DFT results

crystal & case & theory & remark & minimum Rh–Rh bond length [Å] & max. Rh-Rh bond distance [Å] & interatomic distance of the Rh-Cl bond (substrate to adsorbate) [Å] & interatomic distance of the Rh-Ga bond (substrate to adsorbate) [Å] \\
\hline
bare Rh(111) slab & surface Rh atom (bonded to 9 Rh, and to Cl and Ga of the adsorbate; 0.1 Å above the adsorbate-free surface's top heavy atom) beside reacted GaCl3 (split into ClGa (on Rh) and 2 × Cl (on Rh)), surface concentration Γ = 1.01 nm⁻² & r²SCAN+rVV10 & other products may be lower & 2.68 & 2.75 & 2.42 & 2.58 \\